rhombohedral CuBe4AlO6 in R-3m, #166 by r2SCAN+U => formation energy -2.82 eV/atom
(110) tetragonal CuAlSi2P4 surface in I-4, #82 by r2SCAN+rVV10 (remark: may be polar) => surface energy 1.23 J/m2
(11-20) rhombohedral Ca3GeO surface in R-3m, #166 by r2SCAN => ionization energy 2.03 eV
monoclinic Mg10P4N13F in Cm, #8 by r2SCAN+rVV10 => bulk modulus 148 GPa
tetragonal Y4Bi2O in I4/mmm, #139 by r2SCAN+rVV10 => shear modulus 41 GPa, Young's modulus 104 GPa
orthorhombic La2PdGe6 in Cmce, #64 by r2SCAN => net magnetic moment 0.00 μB/atom
Ni12Si in Im-3, (310) surface by r2SCAN => surface energy 2.10 J/m2
(110) tetragonal NaLiZnGeO4 surface in I-4, #82 by r2SCAN+rVV10 => ionization energy 5.34 eV
(010) orthorhombic Nb4O5 surface in Cmmm, #65, slab: large by the study of adsorption in BEEF-vdW (on RPBE's structures) => spread of the adsorption energy of H over BEEF-vdW's ensemble 0.18 eV
monoclinic CsGe2SiAsP2 in C2/m, #12 by r2SCAN+rVV10 => theoretical band gap 1.32 eV
orthorhombic MoHgB in Imma, #74 by PBE0 => density 11.91 g/cm³, energy above competing phases 281 meV/atom
tetragonal Sc4ZrN5 in I4/m, #87 by r2SCAN => shear modulus 174 GPa, Young's modulus 414 GPa
orthorhombic SrScTi3SiN3 in Cmcm, #63 by r2SCAN (remark: the magnetic order is undecided) => largest atomic moment 0.20 μB, magnetisation 0.00 T, size of the spin polarisation at Fermi level 0.00 %, lead of parallel spins over the best other order -2 meV per magnetic atom
monoclinic K2ZnB2O5 in C2/c, #15 by r2SCAN => mean surface energy of the equilibrium shape 0.37 J/m², share of the equilibrium shape on its main form of face 63 %, flatness of the equilibrium shape 1.17, elongation of the equilibrium shape 2.18, sphericity of the equilibrium shape 0.80, formation energy of a 5 nm particle -2.234 eV per atom
CsY2AgSe4 in Cmcm by r2SCAN+rVV10 => volume 28.2 Å³/atom
trigonal Hf10Ge6N in P-31m, #162, spin-unpolarized by r2SCAN => density 11.34 g/cm³, cohesive energy 5.72 eV/atom, states at Fermi level 0.592 per eV per atom
trigonal NiPt3 in P-3m1, #164 by r2SCAN => volume 14.4 Å³/atom
monoclinic Zn23SiSe18S6 in Cm, #8 by r2SCAN+rVV10 => density 4.98 g/cm³, energy above competing phases 52 meV/atom, cohesive energy 3.10 eV/atom
GeO2 in I4/m by HSE06 => theoretical least direct gap 4.97 eV; vs experiment: GeO2 (rutile, P42/mnm): band gap = 4.68 eV
Ni2BiTe in P-6m2 by r2SCAN => formation energy -0.08 eV/atom
monoclinic Sc4Zr9S24 in Cm, #8 by r2SCAN+rVV10 => net magnetic moment 0.00 μB/atom
triclinic Ag8In8AsTe7S7I in P1, #1, spin-unpolarized by HSEsol => theoretical band gap 0.97 eV
CuAl3O6 in R3 by r2SCAN => largest atomic moment 1.03 μB, magnetisation 0.27 T, lead of parallel spins over the best other order 3 meV per magnetic atom
monoclinic AcTh3Ru4 in Pm, #6 by r2SCAN => density 11.92 g/cm³, energy above competing phases 92 meV/atom, cohesive energy 6.17 eV/atom, states at Fermi level 0.60 per eV per atom